S substituting for Al at the coincidence interface of NiAl(110) with bcc Ta(110), solute coverage 1 atom per 0.70 nm², 2:3 coincidence cell, 0° rotation, Ta strained 0.1% and 0.1%; r2SCAN (remark: not checked against measurements; an idealized interface, with no sites tried inside the Ta; the conductor would break within itself first); free-surface segregation energy from a substitutional site in bulk NiAl (negative if bound) (solute on the Ta fracture surface) -3.94 eV